Within r²SCAN+rVV10, MgZnSe₂ (P4̄m2, No. 115) is found to have a theoretical density of 4.25 g/cm³, a decomposition energy (negative if stable) of 30 meV/atom and a cohesion energy of 3.35 eV atom⁻¹.

Sc₉In₃N₂ (P4/mmm, No. 123) was studied in r²SCAN+rVV10, where its theoretical density equals 4.83 g/cm³, its decomposition energy (negative if stable) equals 12 meV/atom, its cohesion energy equals 5.00 eV atom⁻¹ and its DOS(EF) equals 0.42 per eV per atom.

Within r²SCAN, Fe₂CoPt₄Cu (P4mm, No. 99) is found to have a theoretical density of 15.43 g/cm³, a decomposition energy (negative if stable) of 53 meV/atom, a cohesion energy of 5.34 eV atom⁻¹ and a DOS(EF) of 0.63 per eV per atom.

Within r²SCAN, AgCu2SbS4 (I-42m) is found to have a theoretical density of 4.84 g/cm³, a decomposition energy (negative if stable) of 19 meV/atom and a cohesion energy of 3.38 eV atom⁻¹.

LiLaAl (Pnma, No. 62) was studied in r²SCAN, where its theoretical density equals 3.94 g/cm³, its cohesion energy equals 3.24 eV atom⁻¹ and its DOS(EF) equals 0.874 per eV per atom.

NaTl (sodium thallide) (P6₃/mmc, No. 194) was studied in optB86b-vdW, where its theoretical density equals 6.27 g/cm³, its decomposition energy (negative if stable) equals 62 meV/atom and its DOS(EF) equals 0.27 per eV per atom.

Within r²SCAN, Sr₃ZnTa₂O₉ (strontium zinc tantalate) (P3̄m1, No. 164) is found to have a theoretical density of 7.13 g/cm³, a decomposition energy (negative if stable) of -11 meV/atom and a cohesion energy of 6.32 eV atom⁻¹.

TbFeSi₂ (P2₁/m, No. 11) was studied in r²SCAN, where its theoretical density equals 6.89 g/cm³, its decomposition energy (negative if stable) equals -15 meV/atom and its DOS(EF) equals 0.36 per eV per atom.

Within r²SCAN, FeNi₁₅Sb₄ (P4/mmm, No. 123) is found to have a theoretical density of 9.65 g/cm³, a decomposition energy (negative if stable) of 41 meV/atom, a cohesion energy of 4.32 eV atom⁻¹ and a DOS(EF) of 0.88 per eV per atom.

CuAlTe₂ (copper aluminium ditelluride) (I4̄2d, No. 122) was studied in r²SCAN+rVV10, where its theoretical density equals 5.31 g/cm³, its decomposition energy (negative if stable) equals -32 meV/atom and its cohesion energy equals 3.62 eV atom⁻¹. When it is measured, the density is 5.5 g/cm³ (chalcopyrite).

Within r²SCAN, In₂₈Ga₃AlO₄₈ (P1̄, No. 2) is found to have a theoretical density of 6.93 g/cm³, a decomposition energy (negative if stable) of 23 meV/atom and a cohesion energy of 4.59 eV atom⁻¹.

BaSrNi2O6 (P-6m2) (no spin) was studied in r²SCAN, where its theoretical density equals 5.78 g/cm³ and its cohesion energy equals 4.95 eV atom⁻¹.

HfMoN₂ (P6₃/mmc, No. 194) was studied in r²SCAN, where its theoretical density equals 11.60 g/cm³, its cohesion energy equals 6.36 eV atom⁻¹ and its DOS(EF) equals 0.263 per eV per atom.

Within r²SCAN+rVV10, NiZnGa (P4₂/mmc, No. 131) is found to have a theoretical density of 7.36 g/cm³, a decomposition energy (negative if stable) of 58 meV/atom, a cohesion energy of 3.49 eV atom⁻¹ and a DOS(EF) of 0.37 per eV per atom.

Within r²SCAN+rVV10, K₆ZnSe₄ (P6₃mc, No. 186) is found to have a theoretical density of 2.95 g/cm³, a decomposition energy (negative if stable) of -20 meV/atom and a cohesion energy of 2.92 eV atom⁻¹.

Ni₃Pd₄ (C2/m, No. 12) was studied in OFR2, where its theoretical density equals 10.97 g/cm³ and its DOS(EF) equals 1.36 per eV per atom.

Within r²SCAN0, Y₈Sc₇InO₂₄ (P1̄, No. 2) is found to have a theoretical density of 5.20 g/cm³ and a decomposition energy (negative if stable) of 19 meV/atom.

Gd₃B₂N₄ (Immm, No. 71) was studied in r²SCAN, where its theoretical density equals 8.19 g/cm³, its decomposition energy (negative if stable) equals 4 meV/atom, its cohesion energy equals 6.40 eV atom⁻¹ and its DOS(EF) equals 0.11 per eV per atom.

π-gadolinium orthoborate (C2/c, No. 15) was studied in r²SCAN, where its theoretical density equals 6.34 g/cm³, its decomposition energy (negative if stable) equals -76 meV/atom and its cohesion energy equals 7.06 eV atom⁻¹.

K₂PtIn (R3m, No. 160) was studied in r²SCAN, where its theoretical density equals 3.84 g/cm³, its decomposition energy (negative if stable) equals 45 meV/atom, its cohesion energy equals 2.73 eV atom⁻¹ and its DOS(EF) equals 0.51 per eV per atom.

Within r²SCAN, α-lithium boronitride is found to have a theoretical density of 1.78 g/cm³, a decomposition energy (negative if stable) of -200 meV/atom and a cohesion energy of 4.37 eV atom⁻¹. Measurements on Li3BN2 (α, tetragonal, P42212) find a density of 1.747 g/cm³ (calculated from X-ray cell).

wurtz-kesterite Li₂ZnSnSe₄ was studied in r²SCAN+rVV10, where its theoretical density equals 4.37 g/cm³, its decomposition energy (negative if stable) equals -15 meV/atom and its cohesion energy equals 3.33 eV atom⁻¹. Measurements on Li2ZnSnSe4 (Pc) find a density of 4.362 g/cm³ (monoclinic, calculated from X-ray cell).

Within r²SCAN, Fe₂NiB (I4̄, No. 82) is found to have a theoretical density of 7.79 g/cm³, a decomposition energy (negative if stable) of 61 meV/atom, a cohesion energy of 5.20 eV atom⁻¹ and a DOS(EF) of 0.60 per eV per atom.

Within r²SCAN+rVV10, CuAu-ordered Ga2AsP (P-4m2) is found to have a theoretical density of 4.79 g/cm³, a decomposition energy (negative if stable) of 8 meV/atom and a cohesion energy of 3.64 eV atom⁻¹.

Within r²SCAN, Dy6RuCd5 (Cmmm) is found to have a theoretical density of 9.27 g/cm³, a decomposition energy (negative if stable) of 0 meV/atom and a DOS(EF) of 0.53 per eV per atom.

anti-bixbyite trizinc dinitride (non-spin-polarized) was studied in r²SCAN, where its theoretical density equals 6.49 g/cm³ and its cohesion energy equals 2.83 eV atom⁻¹. In experiments on Zn3N2 (cubic D5_3 type, Ia-3), the density is 6.22 g/cm³.

Within r²SCAN+rVV10, Ag₃BiSe₄ (I4̄2m, No. 121) is found to have a theoretical density of 6.34 g/cm³, a decomposition energy (negative if stable) of 148 meV/atom, a cohesion energy of 2.93 eV atom⁻¹ and a DOS(EF) of 0.45 per eV per atom.

Within r²SCAN, Ac₂HgS₄ (C2/m, No. 12) is found to have a theoretical density of 5.87 g/cm³, a decomposition energy (negative if stable) of 0 meV/atom and a cohesion energy of 4.64 eV atom⁻¹.

SrGaGe₂ (Cmcm, No. 63) was studied in r²SCAN, where its theoretical density equals 5.34 g/cm³, its decomposition energy (negative if stable) equals 99 meV/atom, its cohesion energy equals 3.49 eV atom⁻¹ and its DOS(EF) equals 0.30 per eV per atom.

Within r²SCAN+rVV10, Hg₇Cd₈TcTe₈S₈ (P1, No. 1) is found to have a theoretical density of 6.46 g/cm³, a decomposition energy (negative if stable) of 157 meV/atom, a cohesion energy of 2.43 eV atom⁻¹ and a DOS(EF) of 0.03 per eV per atom.

PtSbTe (Pbca, No. 61) was studied in r²SCAN+rVV10, where its theoretical density equals 10.17 g/cm³ and its DOS(EF) equals 0.459 per eV per atom.

Within r²SCAN+rVV10, CaOs2P2 (I4/mmm) is found to have a theoretical density of 10.02 g/cm³, a decomposition energy (negative if stable) of -28 meV/atom, a cohesion energy of 5.99 eV atom⁻¹ and a DOS(EF) of 0.26 per eV per atom.